Simulation summary

According to DFT (r2SCAN), gadolinium vanadate [P4/nbm, #125] has a magnetic moment of 0.00 μB per atom.

At the DFT (r2SCAN) level, Mo$_{13}$Ti$_{2}$ [P$\bar{1}$, #2] shows a volume of 15.6 Å^3/atom.

According to DFT (r2SCAN), MnV$_{2}$ [I4/mmm, #139] has an average V Bader charge of 0.42 e and an average Mn Bader charge of -0.84 e.

According to r²SCAN+rVV10, Na2PbBr4 [Cmmm] has a density-of-states mass of conduction electrons of 1.3 m₀, a CB effective density of states at room temperature of 3.6e+19 cm^-3, a spacing of the two lowest CBs of 0.53 eV, a m$_{h}$* of 1.7 m₀, a valence-band density-of-states effective mass of 2.8 m₀ and an effective density of states in the valence band at room temperature of 1.2e+20 cm^-3.

According to r²SCAN+rVV10, C$_{12}$H$_{10}$Li$_{2}$N$_{4}$O$_{10}$ [P2$_{1}$/m, #11] has a valence-band density-of-states effective mass of 11 m₀, an effective density of states in the valence band at room temperature of 9e+20 cm^-3 and a VB1–VB2 splitting of 0.00 eV.

According to DFT (r2SCAN), TiCa$_{2}$GeO$_{6}$ [P4/mmm, #123] has an incompressibility of 201 GPa.

At the DFT (r2SCAN) level, Co$_{3}$Sc$_{2}$Si [R$\bar{3}$m, #166] shows a L* of 79, a CIELAB red-green coordinate a* of 2, a colour coordinate b* of 4 and a metric chroma C*$_{ab}$ of 5.

At the r²SCAN+rVV10 level, CaSnCl4 [C2/m] shows a volume of 28.6 Å^3/atom.

At the DFT (r2SCAN) level, USnO [P4/nmm] shows an average Bader volume of U of 20.8 Å³, an average Bader volume of Sn of 30.0 Å³ and an average Bader volume of O of 12.2 Å³.

At the DFT (r2SCAN) level, Fe$_{4}$SrNaAs$_{4}$ [Cmmm, #65] shows a magnetic moment of 0.00 μB per atom.

According to DFT (r2SCAN), 4H-germanium has a density-of-states mass of conduction electrons of 0.21 m₀, a CB effective density of states at room temperature of 2.5e+18 cm^-3, a spacing of the two lowest CBs of 0.08 eV, a m$_{h}$* of 0.36 m₀, a valence-band density-of-states effective mass of 0.56 m₀ and an effective density of states in the valence band at room temperature of 1.1e+19 cm^-3. Measurements on Ge (Fd-3m) find a hole mass of 0.37 m_e (averaged mass).

According to hybrid DFT (HSE06), ordered Zr$_{0.5}$Ti$_{0.5}$Te$_{2}$ [C2/m, #12] has a computed energy gap of 0.00 eV.